Calculated properties

1. zircon-type HfSiO4: HSE06 calculated smallest direct gap 7.61 eV, mass per unit volume 6.94 g cm⁻³, energy relative to the most stable decomposition products -22 meV atom⁻¹; vs experimental value: density 6.97 g/cm³ (zircon type (hafnon), synthetic)
2. Y4Zr3O12 (P-1), (20-1) surface: r2SCAN surface energy γ 1.2 J/m^2
3. SrLa2Ta2N6 (I4/mmm): r2SCAN shear modulus 78 GPa, Young's modulus E 199 GPa
4. K3Au3As2 (R-3m): r²SCAN+rVV10 mass per unit volume 6.66 g cm⁻³, cohesive energy (E_coh) 3.08 eV/atom
5. Sc2OSe2 (C2/m): r2SCAN mean atomic volume 20 Å3/atom
6. AgMgPO4 (Cmcm): HSE06 calculated electronic band gap 3.7 eV
7. paraelectric SbSI: r²SCAN+rVV10 bulk modulus K 22 GPa
8. Bi3AlSb2O11 (Pc): r2SCAN formation energy per atom -1.7 eV/atom
9. Tl2B2Se7 (C2/c): the Bethe-Salpeter equation (on r²SCAN's bands) S1 exciton binding energy (BSE) 0.163 eV, E(first non-dark singlet) − E(S1) 0.000 meV
10. V6O11 (P-1): HSE06 calculated smallest direct gap 1.25 eV, mass per unit volume 4.69 g cm⁻³, energy relative to the most stable decomposition products 16 meV atom⁻¹
11. Li2B2Se5 (C2/c): HSE06 calculated smallest direct gap 2.71 eV, calculated band gap with SOC 2.48 eV
12. Ba2SrY2Cu2PtO10 (C2/m): r2SCAN maximum local magnetic moment 0.62 μB, spontaneous magnetization 0.00 T, E(lowest non-FM order) − E(FM) -4 meV per magnetic atom